First-principles data

LiPN₂ (#96)
functional: r2SCAN + spin-orbit coupling
valence-band spin splitting: 0.00 meV
SOC-induced conduction-band spin splitting: 12 meV

Sn4TeSe3 (Pm)
functional: r2SCAN + spin-orbit coupling
valence-band spin splitting: 64 meV
SOC-induced conduction-band spin splitting: 52 meV